Calculated properties

r2SCAN gives Sc2AlB6 (space group #191) a density of 3.55 g/cm³, an energy above competing phases of 62 meV/atom, a cohesive energy of 6.05 eV/atom and a states at Fermi level of 0.23 per eV per atom. r2SCAN predicts that Mo3Bi2 (space group #139) has a density of 10.59 g/cm³, an energy above competing phases of 240 meV/atom, a cohesive energy of 4.05 eV/atom and a states at Fermi level of 0.53 per eV per atom. r2SCAN+U predicts that CdMn7In16O32 (space group #5) has a density of 6.40 g/cm³ and an energy above competing phases of 42 meV/atom. r2SCAN predicts that CaMg4HgSi (space group #123) has a density of 3.91 g/cm³, an energy above competing phases of 171 meV/atom, a cohesive energy of 2.16 eV/atom and a states at Fermi level of 0.39 per eV per atom.